First-principles data

Q: What does r2SCAN+rVV10//rev-vdW-DF2 give for the fragmentation of Ti(CH3C(CH2)CH3)(CH3)Cl2 into Ti(CH3)Cl2 and CH3C(CH2)CH3 (all adsorbed) on the aluminum-terminated (110) facet of Al3Ti (remark: this method puts whole depositions too far uphill; may include the slab's own magnetism)?
A: The reaction energy (each species adsorbed separately) is 0.06 eV.

Q: What does rev-vdW-DF2 give for a cluster of 2 copper atoms on the (100) face of silicon (2×1 reconstruction), with one OH and one H coadsorbed on every dimer and all OH lined up on one side of the row (putative global minimum, unreacted with the surface) (remark: the same calculation in r2SCAN+rVV10 missed its lab check; an atom lies within the surface)?
A: The energy per atom relative to the bulk metal is 1.38 eV and the binding energy per atom against free atoms (positive if bound) is 2.22 eV.

Task: estimate the r2SCAN result for oxygen vacancy occupied by one hydrogen atom in amorphous InGaZnO4 (quench rate 3 K/ps) (H attached to Ga (1.68 Å) and a second Ga (1.98 Å), 2.64 Å from the closest O, charge state q = 0) (remark: a learned potential made the glass).
Answer: Bader charge of H -0.48 e

Task: estimate the ωB97M-V//ωB97X-D3(BJ) result for gaseous GaH2(OtBu) (name: (tert-butoxo)dihydridogallium).
Answer: change in the cation's energy on relaxing from the neutral's geometry -0.77 eV

Q: What does HSE06 + Boltzmann transport with a constant relaxation time give for orthorhombic RhYSi (space group Pnma) (relaxed using the r2SCAN functional, b the shortest axis and c the longest) (remark: the same calculation in r2SCAN missed its lab check on Hall coefficients for a constant mean free path)?
A: The ordinary weak-field Hall coefficient at 295 K (negative if electron-like) (field along a) is 2.33 ×10⁻¹⁰ m³/C, the ordinary weak-field Hall coefficient at 295 K (negative if electron-like) (field along b) is 2.58 ×10⁻¹⁰ m³/C, the ordinary weak-field Hall coefficient at 295 K (negative if electron-like) (field along c) is -3.27 ×10⁻¹⁰ m³/C and the ordinary weak-field Hall coefficient at 295 K (negative if electron-like) (averaged over directions) is 0.547 ×10⁻¹⁰ m³/C.

Task: estimate the r2SCAN result for an O atom (neighbours Ga at 1.89 Å (which has 5 O), In at 2.11 Å (4 O), In at 2.42 Å (6 O), In at 2.61 Å (6 O); 2.82 Å from the defect) at an O vacancy holding one H (charge -1; as H on metal; the missing O was bonded to 2 In, 1 Ga and 1 Zn; nearest metals In at 1.8 Å, In at 1.9 Å, In at 2.7 Å, In at 3.3 Å and Ga at 3.6 Å) in a-InGaZnO (In:Ga:Zn = 5:1:3) (remark: such values missed their lab check; a learned potential made the glass; it may ionize in a larger cell; metals trap two of the electrons, and in HSE06 such forms are almost never as stable as charge +1).
Answer: quadrupole coupling C_Q of ¹⁷O -2.54 MHz and field-gradient asymmetry η 0.69

Task: estimate the r2SCAN+rVV10//rev-vdW-DF2 result for the RuCl(CO)3* → Ru(CO)3* + Cl* step on ruthenium/silicon-terminated CsCl-type RuSi(110) (remark: the same calculation in rev-vdW-DF2 missed its lab check).
Answer: activation barrier from the adsorbed reactant 0.65 eV

Q: What does LAK on r2SCAN geometries give for an O atom (bonded to 2 In and 2 Ga; 3.75 Å from the defect) at interstitial H (charge -1; as a hydroxyl; nearest metals In at 2.7 Å, In at 2.7 Å, In at 3.0 Å, In at 3.3 Å and In at 3.5 Å) in a-InGaZnO (In:Ga:Zn = 3:1:1) (remark: such values missed their lab check; a learned potential made the glass; it may ionize in a larger cell; metals trap two of the electrons, and in HSE06 such forms are almost never as stable as charge +1)?
A: The quadrupole coupling C_Q of ¹⁷O is 1.95 MHz.

Q: What does PBE0-D3(BJ)/SMD//B3LYP-D4 give for H3O⁺-assisted hydrolysis of Si(OSiH3)2F–OSiH3 (a cluster mimicking SiO2) at the Si–O bond in water (3 additional explicit H₂O, etchant at 1 mol L⁻¹, associative reaction path) (remark: this method missed its lab check; the change with temperature is unreliable; probably too high, as the hydronium must stay beside the bond)?
A: The log10 of the Eyring rate per bond in s⁻¹ (80 °C, 1 mol/L of etchant) is -4.4 and the log10 of the Eyring rate per bond in s⁻¹ (160 °C, 1 mol/L of etchant) is -3.0.

Task: estimate the r2SCAN with HSE06 band edges result for an Ag_Si center in low quartz (SiO2) (each chemical potential set to the energy per atom of the pure element) (remark: not converged with the cell's size; not checked against measurements).
Answer: formation energy with Fermi level in mid gap 11.76 eV and most stable charge with Fermi level in mid gap -1 e

Task: estimate the r2SCAN result for H at the Σ3 (112)[1-10] symmetric tilt grain boundary in fcc Rh (most stable site, one solute atom per 0.71 nm²).
Answer: shortest H-Rh distance from the solute 1.82 Å, Bader charge of the H solute -0.12 e and Voronoi volume of the H solute 9.5 Å³

Task: estimate the r2SCAN result for the v_C-v_C associate in 3C-SiC (space group F-43m) (lowest-energy configuration for each charge state) (remark: not checked against measurements).
Answer: transition level above valence band (+2/+1) 0.97 eV, pressure coefficient of the transition level's height above the valence band (+2/+1) -5 meV/GPa and pressure coefficient of the transition level's depth below the conduction band (+2/+1) 2 meV/GPa

Q: What does r2SCAN on HSE06 geometries give for an In_Al center in α-Al2O3 (space group R-3c) (charge -1, spin 1/2, about C3 symmetry, nucleus: O with 4 Al at 1.80 to 2.03 Å, 4.23 Å from the atom with the most spin, mean of 3 alike) (remark: this charge is never the stable one)?
A: The net spin on the atom (in its Voronoi cell) is 0.005 electrons.

Task: estimate the rev-vdW-DF2 result for H adlayer on the Co(0001) surface (surface cell area 0.85 nm²).
Answer: work function (16.5 per nm²) 5.12 eV, mean Bader charge per adsorbate (16.5 per nm²) -0.26 e, work function (18.8 per nm²) 5.08 eV, mean Bader charge per adsorbate (18.8 per nm²) -0.26 e, work function (21.2 per nm²) 5.09 eV and mean Bader charge per adsorbate (21.2 per nm²) -0.25 e

Task: estimate the r2SCAN-D4/SMD//B3LYP-D4 with 12 explicit outer waters result for the aqueous equilibrium [MoO3(OH)]⁻ + C2H5NO2 ⇌ [MoO3(C2H4NO2)(H2O)]⁻ (ligand, in any protonation state: glycinate) (remark: not checked against measurements, and ωB97M-V/SMD's mean absolute error on binding constants is 1.8 log units).
Answer: log10 of the equilibrium constant at 25 °C -0.8

Task: estimate the rev-vdW-DF2 + harmonic transition-state theory result for O ingress at the Al-terminated (110) face of Al3Ta (adsorbed oxygen at 10.0 atoms per nm² (7 per cell), only the most loosely bound atom below the surface, moving from its most favorable site at most 2.15 Å deep to the most favorable one between 2.15 and 5 Å deep) (remark: not checked against measurements; metastable, as a structure with another adatom moved lies over 1 eV lower).
Answer: log10 of the rate constant in s⁻¹ (200 °C) -8.4, log10 of the rate constant in s⁻¹ (300 °C) -4.7 and log10 of the rate constant in s⁻¹ (400 °C) -2.1

Q: What does transition-state theory with Eckart tunneling on ωB97M-V//ωB97X-D3(BJ) give for the gas-phase protolysis Ir(CH2CHCH2)(CO)3 + HI → IrI(CO)3 + CH3CHCH2 (remark: this method missed its lab check on rates; part of the path wasn't followed, so the barrier may be higher)?
A: The log10 of the rate constant in cm³ molecule⁻¹ s⁻¹ (100 °C, high-pressure limit) is -18.6, the log10 of the rate constant in cm³ molecule⁻¹ s⁻¹ (200 °C, high-pressure limit) is -17.5, the log10 of the rate constant in cm³ molecule⁻¹ s⁻¹ (300 °C, high-pressure limit) is -16.8 and the log10 of the rate constant in cm³ molecule⁻¹ s⁻¹ (400 °C, high-pressure limit) is -16.3.

Q: What does ωB97X-D3(BJ) give for gaseous AsO(OH)2⁺ (singlet, cation of: dihydroxooxoarsenic)?
A: The shortest As-O distance (center to ligand) is 1.578 Å, the longest As-O distance (center to ligand) is 1.674 Å, the smallest O-As-O angle is 101 degrees and the largest O-As-O angle is 129 degrees.

Q: What does r2SCAN give for antipolar orthorhombic (Pbca) HfO2 with Sr on 6.25% of the cation sites and compensating vacancies on 3.12% of the O sites (stress-free, one quasi-random Hf30Sr2O62 cell) (remark: not checked against measurements)?
A: The shortest edge of the pseudocubic cell is 5.040 Å, the middle edge of the pseudocubic cell is 5.138 Å and the longest edge of the pseudocubic cell is 5.222 Å.

Task: estimate the transition-state theory with Eckart tunneling on PW6B95-D3(BJ)//ωB97X-D3(BJ) result for the oxidative addition W(CO)5(g) + CH4(g) → WH(CH3)(CO)5(g) (remark: the same calculation in ωB97M-V missed its lab check on rates; may be far slower at low pressure).
Answer: log10 of the rate constant in cm³ molecule⁻¹ s⁻¹ (100 °C, high-pressure limit) -24.4, log10 of the rate constant in cm³ molecule⁻¹ s⁻¹ (200 °C, high-pressure limit) -21.8, log10 of the rate constant in cm³ molecule⁻¹ s⁻¹ (300 °C, high-pressure limit) -20.1 and log10 of the rate constant in cm³ molecule⁻¹ s⁻¹ (400 °C, high-pressure limit) -18.8

Q: What does r2SCAN give for a Ga atom (neighbours O at 1.85, 1.91, 1.93, 1.95 and 1.96 Å; nearest metal Ga at 2.94 Å; 2.54 Å from the defect) at interstitial H (charge +1; as a hydroxyl; nearest metals Ga at 2.5 Å, Ga at 2.6 Å, In at 2.7 Å, In at 3.0 Å and In at 3.0 Å) in amorphous In-Ga-O with In:Ga = 1:1 (remark: not checked against measurements; a learned potential made the glass; without the cell's charged background, about 0.2 eV higher per unit of positive charge; with the core hole its sign may differ)?
A: The initial-state Ga 1s binding-energy shift (relative to its element's mean in the defect-free film) is -0.23 eV and the initial-state Ga 1s binding-energy shift (relative to the same atom without the defect) is 0.44 eV.

Q: What does r2SCAN-D4//ωB97X-D3(BJ) give for F⁻ formation from gaseous SiFClBr2 by electron-induced ion-pair dissociation, leaving SiClBr2⁺ (remark: not checked against measurements)?
A: The thermochemical threshold energy at 0 K is 10.79 eV.

Task: estimate the r2SCAN result for Pb on Ru's site at the coherent twin boundary on (10-12) in hexagonal Ru (space group P6_3/mmc) (remark: not checked against measurements; the reference site may not be converged).
Answer: segregation energy (on the tighter site in the fault plane, negative if bound) 0.115 eV and segregation energy (on the lowest site near the fault, negative if bound) -0.774 eV

Task: estimate the r2SCAN result for interstitial Mg in amorphous AlN (charge state +2, averaged over cells) (remark: a learned potential made the glass).
Answer: Bader charge of Mg (at the transition state of migration) 1.68 e, net spin moment (at the transition state of migration) 0 μB, distance from Mg to its nearest atom (at the transition state of migration) 1.92 Å and strain energy of the glass (at the transition state of migration) 4.68 eV

Q: What does ωB97M-V//r2SCAN+rVV10 give for the reaction OH* + aniline → NHPh* + H2O (surface group's replacement) on hydroxylated MgO(111) with 13.1 bridging OH per nm² (0.91 nm² surface cell) (remark: not checked against measurements; a lower path may exist; the product isn't quite the equation's)?
A: The activation barrier (from the adsorbed state) is 2.78 eV, the transition-state energy (relative to the separated reactants) is 2.19 eV and the reverse barrier (from the adsorbed products) is 0.16 eV.

Task: estimate the HSE06 on r2SCAN geometries result for the As vacancy at the As core of the 30° Shockley partial in cubic GaAs (space group F-43m) (Burgers vector 1/6⟨112⟩, line along ⟨110⟩, glide plane (111), core structure: glide set, with its core atoms paired along the line, one defect per 16.0 Å of line) (remark: not checked against measurements; includes the potential of a charged line, which depends on the cell).
Answer: transition level above the bulk valence band (+1/-1, at the core) 0.38 eV

Q: What does transition-state theory on r2SCAN-D4//PBE0-D3(BJ) with Lindemann falloff give for the gas-phase reaction Ni(Me-amd)2 → Ni(CH3NC(CH3)NCH2) + HMe-amd (HMe-amd: N,N'-dimethylacetamidine, Me-amd: N,N'-dimethylacetamidinate) (remark: the same calculation in ωB97M-V missed its lab check on main-group rates; the saddle lies below the separated products; a ground state's spin is unsure; a bond opens before this saddle, over an unknown barrier)?
A: The log10 of an upper bound on the rate constant in s⁻¹ (300 °C, in 100 Pa of N2) is -5.1.

Q: What does r2SCAN+rVV10//rev-vdW-DF2 give for the surface reaction cyclo[CH2CH2CH2CH2CH2](ads) → cyclo[CH2CH2CH2CH2CH](ads) + H(ads) on RhAl(110) with mixed Al/Rh termination (remark: the same calculation in rev-vdW-DF2 missed its lab check)?
A: The activation barrier from the adsorbed reactant is 0.90 eV and the energy of the transition state relative to the gas-phase reactant is 0.20 eV.

Q: What does HSE06 on r2SCAN geometries give for a Ga atom (bonded to 4 O; 3.74 Å from the defect) at an O vacancy (charge 0; the missing O was bonded to 3 Ga; nearest metals Ga at 1.5 Å, Ga at 1.6 Å, Ga at 2.2 Å, Ga at 3.4 Å and Ga at 3.5 Å) in amorphous Ga2O3 (remark: such values missed their lab check; a learned potential made the glass)?
A: The quadrupole coupling C_Q of ⁷¹Ga is 26.3 MHz.

Task: estimate the RPBE on r2SCAN geometries result for Na replacing Sc in cubic Al3Sc (space group #221) (remark: not checked against measurements).
Answer: solution energy (against bulk Na and bulk Sc) 2.47 eV

Q: What does B3LYP-D4/C-PCM give for the first transition state in the aqueous cleavage of the Si-C bond of Si(OH)3-CH3 (a cluster model of a low-k organosilicate) by HF (3 further explicit waters, etchant at 1 mol/L, associative path; at this point: Si-F forms and H transfer)?
A: The Si-C distance (bond to the leaving group) is 1.855 Å, the magnitude of the imaginary frequency is 226 cm-1, the Si-F distance (forming bond) is 2.212 Å and the angle between the forming bond and the bond to the leaving group is 81 degrees.

Task: estimate the r2SCAN result for an O atom (bonded to 1 In and 2 Ga; 3.97 Å from the defect) at interstitial H (charge -1; as a hydroxyl; nearest metals Zn at 2.4 Å, Ga at 2.5 Å, In at 2.5 Å, In at 3.0 Å and Ga at 3.2 Å) in a-InGaZnO (In:Ga:Zn = 2:2:1) (remark: such values missed their lab check; a learned potential made the glass; it may ionize in a larger cell; metals trap two of the electrons, and in HSE06 such forms are almost never as stable as charge +1).
Answer: quadrupole coupling C_Q of ¹⁷O 5.75 MHz and field-gradient asymmetry η 0.24